Computed values

ScCoGe3 in No. 65 by r2SCAN → formation enthalpy -0.38 eV per atom
Ti5CO2N2 in No. 166 by r2SCAN → shortest Ti–N distance 2.07 Å, shortest Ti–C distance 2.08 Å, shortest Ti–O distance 2.18 Å